Calculated properties

With r²SCAN, we obtain for the (010) surface plane of Sc3Rh in Pnma (12.6 Å thick) a work function Φ of 2.99 eV.
With PBEsol, we obtain for the (010) surface plane of Hf5Zr2N2 in C2/m (6.6 Å thick) a work function Φ of 3.55 eV.
With HSE03, we obtain for the (10-10) surface plane of NbNi2 in P63/mmc (12.3 Å thick) a work function Φ of 4.13 eV.
With HSE06, we obtain for the (10-10) surface plane of Sc3RuGa2Al3 in P-62m (11.4 Å thick) a work function Φ of 3.71 eV.
Calculations on the (100) surface plane of Ca3Ag2 in P4/mbm (16.0 Å thick) with r²SCAN yield a work function Φ of 2.89 eV.
With GAM, we obtain for the (001) surface plane of ScNiAl2 in Cmcm (6.6 Å thick) a work function Φ of 3.83 eV.
Calculations on the (001) surface plane of RuSbAs in P21/c (11.4 Å thick) with LDA yield a work function Φ of 4.75 eV.
Calculations on a (11-20) film of BaLa3 (about 11 Å thick, with Eu for the outermost Ba) with HSE12s yield a work function Φ of 2.82 eV.
With r²SCAN, we obtain for the (100) surface plane of BaMg2PtAu in I4mm (4.4 Å thick) a work function Φ of 2.83 eV.
With r²SCAN, we obtain for the (10-10) surface of Ta2Ni3Al in P63/mmc (4.2 Å film) a work function Φ of 4.10 eV.
Calculations on the (010) surface plane of Zr3Ti2TaN6 in C2/m (9.4 Å thick) with PBEsol yield a work function Φ of 2.89 eV.
Calculations on the (100) surface plane of TaTi2Si3 in P2/m (8.4 Å thick) with r²SCAN yield a work function Φ of 3.60 eV.
Calculations on the (010) surface plane of Fe2Co2Al7 in C2/m (11.1 Å thick) with MS1 (remark: doubtful) yield a work function Φ of 3.98 eV.
With HSE06, we obtain for a (110)-oriented film of Pd2InAl (≈9 Å thick, Al → Zn substitution at the outermost Al sites) a work function Φ of 4.59 eV.
Calculations on the (001) surface plane of Au3Ag2In in P2/m (19.2 Å thick) with PBEsol yield a work function Φ of 4.57 eV.
With rVV10, we obtain for a sheet of MoVSe2Te2 in Pm (2 layers) (remark: doubtful) a work function Φ of 5.25 eV.